Simulation summary

Task: estimate the rev-vdW-DF2 result for CHC(O)CCHCHC(ads) on Rh(211).
Answer: shortest adsorbate-to-substrate C–Rh bond distance 1.99 Å, shortest adsorbate-to-substrate O–Rh bond distance 2.16 Å, maximum C-C bond length within the adsorbate 1.47 Å and intra-adsorbate C–O bond length 1.30 Å